| Formula | Space group | Case | Theory | Result |
|---|---|---|---|---|
| Mn2NiIn3 | P4/mmm, no. 123 | - | GGA-PBEsol | volume 16.0 Å³/atom |
| Ga3PAsSb | P3m1, no. 156 | P3m1 atomic arrangement with 8% mixed pairs | PET-MAD-S 1.6 (machine-learned potential) | formation energy -0.34 eV/atom |